Calculated properties

We ran DFT (r2SCAN) on mode I cleavage on (112̄0) in Hf in P6₃/mmc, hexagonal (cut between atomic planes 1.60 Å apart) and found that its number of broken bonds per unit area is 43.1 per nm² and its longitudinal stiffness coefficient C_nnnn along the plane normal n is 197 GPa.
We ran DFT (r2SCAN) on mode I cleavage on (110) in HfSi₂ in Cmcm, orthorhombic (C49 structure, axes c < a < b, cut between atomic planes 0.70 Å apart, with Si outermost on both sides) and found that its number of broken bonds per unit area is 36.5 per nm² and its longitudinal stiffness coefficient C_nnnn along the plane normal n is 267 GPa.